Within HSE06-D3(BJ)//r2SCAN+rVV10, the reaction In* + F* + SiI4(g) → InI* + SiFI3(g) at a top In atom (originally bonded to 6 F) on InF3(01-12) facet (simulation cell with a 1.17 nm² cross-section parallel to the surface) (remark: not checked against measurements) is found to have a reaction energy of the ligand's uptake of -1.19 eV.

Within rev-vdW-DF2//r2SCAN+rVV10, the reaction LaBr* + F* + HBr(g) → LaBr2* + HF(g) at a top La atom (originally bonded to 9 F) on LaF3(0001) facet (simulation cell with a 1.33 nm² cross-section parallel to the surface) (remark: not checked against measurements) is found to have a reaction energy of the ligand's uptake of -0.13 eV.

The reaction Hf* + F* + CH4(g) → Hf(CH3)* + HF(g) at a top Hf atom (originally bonded to 5 F and 1 O) on amorphous HfO2 with 6.7 F per nm² (1.19 nm² cell) was studied in rev-vdW-DF2//r2SCAN+rVV10 (remark: not checked against measurements; one patch of a glass that a learned potential made; the surface is metastable, as it has a lower form), where its reaction energy of the ligand's uptake equals 2.27 eV.

The reaction Ga(NMe2)* + F* + HNMe2(g) → Ga(NMe2)2* + HF(g) at a top Ga atom (originally bonded to 3 F and 2 O) on fluorinated β-phase Ga2O3(010) with 11.6 F per square nanometre (simulation cell with a 1.37 nm² cross-section parallel to the surface) was studied in rev-vdW-DF2//r2SCAN+rVV10 (remark: not checked against measurements; a state may be metastable; the surface is metastable, as it has a lower form), where its reaction energy of the ligand's uptake equals 0.39 eV.

Within HSE06-D3(BJ)//r2SCAN+rVV10, the reaction Sc* + HCOOH(g) → Sc(HCOO)* + H* (on O) at a top Sc atom (originally bonded to 5 O) on bare bixbyite Sc2O3(111) (1.67 nm² cell) (remark: not checked against measurements; a state may be metastable) is found to have a reaction energy of the ligand's uptake of -2.39 eV.

The reaction Cu* + Hacac(g) → Cu(acac)* + 0.5 H2(g) at the added Cu atom (originally bonded to 3 Cu) on Cu(111) (one adatom) (simulation cell with a 1.37 nm² cross-section parallel to the surface) was studied in RPBE//r2SCAN+rVV10 (remark: not checked against measurements), where its reaction energy of the ligand's uptake equals 0.03 eV.

The reaction Zr(CH3COO)* + CH3COOH(g) → Zr(CH3COO)2* + H* (on O) at a top Zr atom (originally bonded to 6 O) on bare (-111) surface of monoclinic ZrO2 (simulation cell with a 1.33 nm² cross-section parallel to the surface) was studied in r2SCAN+rVV10 (remark: not checked against measurements; a state may be metastable), where its reaction energy of the ligand's uptake equals -2.08 eV.

Within HSE06-D3(BJ)//r2SCAN+rVV10, the reaction Al(OCH3)* + F* + CH3OH(g) → Al(OCH3)2* + HF(g) at a top Al atom (originally bonded to 4 F and 2 O) on glassy AlOF (surface: rebuilt, cell area: 1.39 nm²) (remark: not checked against measurements; one site of one small amorphous model) is found to have a reaction energy of the ligand's uptake of 0.09 eV.

The reaction Mn(NH3)* + NH3(g) → Mn(NH3)2* at a top Mn atom (originally bonded to 5 Cl) on MnCl2(10-14) facet (simulation cell with a 1.58 nm² cross-section parallel to the surface) was studied in rev-vdW-DF2//r2SCAN+rVV10 (remark: not checked against measurements), where its reaction energy of the ligand's uptake equals -0.71 eV.

Within HSE06-D3(BJ)//r2SCAN+rVV10, the reaction Hf(hfac)2* + F* + Hhfac(g) → Hf(hfac)3* + HF(g) at the added Hf atom (originally bonded to 6 F) on HfF4(100) + 1 HfF4 unit (simulation cell with a 1.52 nm² cross-section parallel to the surface) (remark: not checked against measurements; a state may be metastable; crowded by its periodic images) is found to have a reaction energy of the ligand's uptake of 0.62 eV.

The reaction Zr* + F* + CH3OH(g) → Zr(OCH3)* + HF(g) at a top Zr atom (originally bonded to already come out onto the surface, 6.4 Å from its site, and has 6 F) on surface-fluorinated monoclinic ZrO2(-111) (F coverage: 18.0 atoms/nm²) (surface: rebuilt, cell area: 1.33 nm²) was studied in r2SCAN+rVV10 (remark: not checked against measurements; includes a rearrangement of the surface; the surface has many rebuilt forms, and lower ones may exist; the surface is metastable, as it has a lower form), where its reaction energy of the ligand's uptake equals 0.01 eV.

Within HSE06-D3(BJ)//r2SCAN+rVV10, the reaction Sc* + F* + CH4(g) → Sc(CH3)* + HF(g) at a top Sc atom (originally bonded to 6 F) on hexacoordinate site on the (100) face of ScF3 (simulation cell with a 1.62 nm² cross-section parallel to the surface) (remark: not checked against measurements) is found to have a reaction energy of the ligand's uptake of 2.55 eV.

The reaction Zr* + F* + SiCl4(g) → ZrCl* + SiFCl3(g) at the added Zr atom (originally bonded to 6 F) on β-ZrF4(100) with one added ZrF4 unit (1.54 nm² cell) was studied in HSE06-D3(BJ)//r2SCAN+rVV10 (remark: not checked against measurements), where its reaction energy of the ligand's uptake equals -0.23 eV.

The reaction Ni* + Cl* + HI(g) → NiI* + HCl(g) at a top Ni atom (originally bonded to 5 Cl) on NiCl2(10-14) (1.44 nm² cell) was studied in ωB97M-V//r2SCAN+rVV10 (remark: not checked against measurements), where its reaction energy of the ligand's uptake equals -0.13 eV.

Within r2SCAN+rVV10, the reaction Si* + F* + HBr(g) → SiBr* + HF(g) at a top Si atom (originally bonded to 3 O and 1 F) on α-cristobalite SiO2(101) with an F coverage of 4.9 nm⁻² (simulation cell with a 1.63 nm² cross-section parallel to the surface) (remark: not checked against measurements) is found to have a reaction energy of the ligand's uptake of 0.61 eV.

The reaction SnCl3* + F* + SiCl4(g) → SnCl4* + SiFCl3(g) at a top Sn atom (originally bonded to 6 F) on SnF4(001) (1.65 nm² cell) was studied in rev-vdW-DF2//r2SCAN+rVV10 (remark: not checked against measurements; a state may be metastable), where its reaction energy of the ligand's uptake equals -0.32 eV.